{"formula": "Hg2 Mg2 Se1 Te3", "sg": "P4̄m2", "xc": "PBEsol", "lowest ω_opt(Γ) (< 0 if imaginary) [cm^-1]": 22.33}
{"formula": "O6 Sn1 Te1 Zn1", "sg": "P312", "xc": "HSE06+BSE", "refractive index at 589 nm including excitonic effects": 2.030}